First-principles data

| Crystal | Space group | Case | Theory | Remark | Result |
|---|---|---|---|---|---|
| 1T-PtS2 | P-3m1 | +1.12% shear strain between [1-100] and [0001] | r2SCAN+D3(BJ) | - | strain energy Es 0.188 meV atom⁻¹; shear stress 0.287 GPa |
| Pt3Ni2Cu | P4/mmm, no. 123 | - | PET-OMat-S (machine-learned potential) | - | G_VRH 75.62 GPa; E_VRH 201.7 GPa; stiffness matrix element C11 330.1 GPa; stiffness matrix element C12 132.6 GPa; stiffness matrix element C13 165.5 GPa; stiffness matrix element C33 243.3 GPa |
| barium indate | P2_1/c, no. 14 | - | MACE-MPA-0+D3(BJ) (machine-learned potential) | without LO-TO splitting | maximum zone-center phonon frequency (no LO-TO splitting) 770 1/cm |
| CsLuO2 | P6_3/mmc, no. 194 | - | WC | doubtful: it includes the strain energy of another functional's geometry | formation energy from the elements -2.86 eV per atom |
| ScIn3GaN5 | R3m | - | PET-OMat-S (machine-learned potential) | without LO-TO splitting | maximum zone-center phonon frequency (no LO-TO splitting) 637 1/cm |
| Ga4N2PAs | I-4, no. 82 | - | r2SCAN | - | volume per atom 15.7 Å³/atom |
| Ca4SSe3 | Cmmm, no. 65 | - | B3PW91 | - | calculated bandgap 3.46 eV |
| Hf2Pt2GeSn | R3m, no. 160 | - | r2SCAN | - | formation energy from the elements -1.06 eV per atom |
| SrZn3Ag2 | P6/mmm | on the lattice of SrAu3Ag2 | r2SCAN | - | ρ(300 K) 19.4 micro-ohm cm |
| Al2SSe2 | Cm, no. 8 | - | TM | - | calculated min. direct gap 1.386 eV |
| CaCdAsCl | R-3m, no. 166 | - | PET-OMAD-S+D3(BJ) (machine-learned potential) | - | B0 48 GPa |
| Ti3HfCN3 | I4mm, no. 107 | - | r2SCAN | - | unit cell dimension a 4.339 angstrom; c 8.716 angstrom; volumetric mass density 7.611 g cm⁻³; mean nearest-neighbour (NN) spacing 2.148 angstrom |